Calculated properties

AlCaSr2 (P4/mmm) | OFR2 | theoretical E_g: 0.00 eV
LaKO2 (P63/mmc) | optPBE-vdW | effective mass of electrons: 0.54 m_0
theta-aluminium oxide, pressurized to 4.5 GPa | r2SCAN | theoretical lowest direct bandgap: 6.090 eV [measured: Al2O3 (hR10, R-3c) at ambient pressure: band gap 8.7 eV (ceramic, >99% purity)]
TiHfSe2Te2 (Pm), +1% equibiaxial strain in (100) | rVV10 | theoretical E_g: 0.00 eV